DFT results

* LaMgGeF (P4/nmm): HSE06 calculated band gap 0.4 eV
* PoCl₃F (C2/m, no. 12): HSE06 calculated band gap 4.0 eV
* ordered Mg₀.₁₂₅Cd₀.₈₇₅Te (F4̄3m, no. 216): GW (G₀W₀@r²SCAN) calculated band gap 2.0 eV
* K3Sr2AmO6 (C2/m): HSE06 calculated band gap 2.9 eV
* NaBC (P-6m2): r2SCAN calculated band gap 0.7 eV
* PuFr₅O₆ (C2/m, no. 12): r²SCAN+rVV10 calculated band gap 2.3 eV
* Ta₂CaK₂O₇ (I4/mmm, no. 139): HSE06 calculated band gap 3.6 eV
* C₁₁H₈Cl₂CuN₂O (P1̄, no. 2): HSE06 calculated band gap 2.9 eV